{"compound": "In3NP2", "space_group": "No. 8", "system": "neutral indium-site vacancy (VIn) (site 4 of 6), pure-element reservoirs, 36-atom supercell", "method": "SevenNet-0 (machine-learned potential)", "energy of formation [eV]": 1.21}
{"compound": "NiSr2Ge2", "space_group": "No. 12", "system": "neutral strontium-site vacancy (VSr) (8-fold site), pure-element reservoirs, 30-atom supercell", "method": "HSE06", "remark": "doubtful: it includes the strain energy of another functional's geometry", "energy of formation [eV]": 2.39}
{"compound": "Ga5InAs4Sb2", "space_group": "No. 156", "system": "neutral arsenic antisite on the gallium site (AsGa) (site 2 of 5), pure-element reservoirs, 36-atom supercell", "method": "MS0", "remark": "doubtful: it includes the strain energy of another functional's geometry", "energy of formation [eV]": 1.70}
{"compound": "GaAu2BaSi", "space_group": "No. 129", "system": "neutral silicon-site vacancy (VSi), pure-element reservoirs, 30-atom supercell", "method": "vdW-DF-cx", "remark": "doubtful: it includes the strain energy of another functional's geometry", "energy of formation [eV]": 1.41}
{"compound": "In6AlSb7", "space_group": "R3", "system": "neutral Sb vacancy (site 3 of 3), 42-atom cell, from the pure elements", "method": "PET-OMat-S (machine-learned potential)", "energy of formation [eV]": 2.33}
{"compound": "AlPd4Ti3", "space_group": "No. 51", "system": "neutral titanium antisite on the aluminum site (TiAl), pure-element reservoirs, 32-atom supercell", "method": "PBEsol", "energy of formation [eV]": 0.48}
{"compound": "Pb2KRbAs2", "space_group": "No. 156", "system": "neutral arsenic-site vacancy (VAs) (site 1 of 2), pure-element reservoirs, 24-atom supercell", "method": "LDA", "remark": "doubtful: it includes the strain energy of another functional's geometry", "energy of formation [eV]": 1.35}
{"compound": "Na2In2SiS6", "space_group": "Cc", "system": "neutral In-on-Na antisite (5-fold site), 44-atom cell, from the pure elements", "method": "PET-OMat-S+D3(BJ) (machine-learned potential)", "energy of formation [eV]": 2.14}
{"compound": "Ru3GdB2", "space_group": "No. 191", "system": "neutral boron-site vacancy (VB), pure-element reservoirs, 36-atom supercell", "method": "r²SCAN", "remark": "doubtful: it includes the strain energy of another functional's geometry", "energy of formation [eV]": 2.29}
{"compound": "IrTi6Ge2", "space_group": "No. 189", "system": "neutral germanium antisite on the titanium site (GeTi) (14-fold site), pure-element reservoirs, 27-atom supercell", "method": "MACE-MPA-0 (machine-learned potential)", "remark": "doubtful: it relaxed to a cell whose proportions differ from the given one's by over 8%", "energy of formation [eV]": 0.46}
{"compound": "Sc2Y4O9", "space_group": "No. 12", "system": "neutral scandium-site vacancy (VSc), pure-element reservoirs, 30-atom supercell", "method": "N12", "remark": "doubtful: it includes the strain energy of another functional's geometry", "energy of formation [eV]": 10.04}
{"compound": "Cu2Pt3Ba", "space_group": "No. 191", "system": "neutral copper antisite on the platinum site (CuPt), pure-element reservoirs, 36-atom supercell", "method": "vdW-DF2", "remark": "doubtful: it includes the strain energy of another functional's geometry", "energy of formation [eV]": 0.22}
{"compound": "Sn2Ge2SSe7", "space_group": "P3m1", "system": "neutral S-on-Se antisite (site 4 of 7), 36-atom cell, from the pure elements", "method": "SCAN", "remark": "doubtful: it includes the strain energy of another functional's geometry", "energy of formation [eV]": -0.25}
{"compound": "NiVP", "space_group": "No. 189", "system": "neutral vanadium-site vacancy (v(V)), pure-element reservoirs, 27-atom supercell", "method": "SCAN+rVV10", "remark": "doubtful: it includes the strain energy of another functional's geometry", "energy of formation [eV]": 1.21}
{"compound": "Al4Ga3P3Sb4", "space_group": "No. 8", "system": "neutral gallium-site vacancy (VGa) (next to 4 Sb), pure-element reservoirs, 42-atom supercell", "method": "LDA", "remark": "doubtful: it includes the strain energy of another functional's geometry", "energy of formation [eV]": 2.30}
{"compound": "Cu2Pd6Ge", "space_group": "No. 189", "system": "neutral copper antisite on the palladium site (CuPd) (13-fold site), pure-element reservoirs, 27-atom supercell", "method": "r²SCAN", "energy of formation [eV]": 0.22}
{"compound": "Ni2Pt3Co", "space_group": "No. 12", "system": "neutral nickel-site vacancy (VNi) (site 3 of 3), pure-element reservoirs, 36-atom supercell", "method": "PBEsol", "energy of formation [eV]": 1.28}
{"compound": "Cu3Ba3Si2", "space_group": "No. 166", "system": "neutral silicon-site vacancy (VSi), pure-element reservoirs, 32-atom supercell", "method": "BEEF-vdW", "remark": "doubtful: it includes the strain energy of another functional's geometry", "energy of formation [eV]": 2.20}
{"compound": "Cu2RhBa", "space_group": "No. 160", "system": "neutral rhodium-site vacancy (VRh), pure-element reservoirs, 32-atom supercell", "method": "PBEsol", "energy of formation [eV]": 0.73}
{"compound": "Mg2Rh3In", "space_group": "Cmmm", "system": "neutral Mg-on-Rh antisite (next to 4 In and 4 Mg), 54-atom cell, from the pure elements", "method": "PET-MAD-S 1.6 (machine-learned potential)", "energy of formation [eV]": 0.62}
{"compound": "AgLaCaSe3", "space_group": "No. 63", "system": "neutral lanthanum-site vacancy (VLa), pure-element reservoirs, 36-atom supercell", "method": "r²SCAN", "remark": "doubtful: the cell's symmetry or starting geometry may have kept it from a lower structure", "energy of formation [eV]": 8.19}
{"compound": "Ag2RhMg6", "space_group": "No. 164", "system": "neutral oxygen interstitial (O(i)), pure-element reservoirs, 36-atom supercell", "method": "SevenNet-l3i5 (machine-learned potential)", "energy of formation [eV]": -4.12}
{"compound": "TiNb2As", "space_group": "P1", "system": "neutral Ti vacancy, 32-atom cell, from the pure elements", "method": "PBEsol", "remark": "doubtful: it relaxed to a cell whose proportions differ from the given one's by over 8%", "energy of formation [eV]": 2.79}
{"compound": "Cd2MgTe3", "space_group": "No. 4", "system": "neutral cadmium-site vacancy (VCd) (site 1 of 2), pure-element reservoirs, 24-atom supercell", "method": "MACE-MPA-0 (machine-learned potential)", "energy of formation [eV]": 1.83}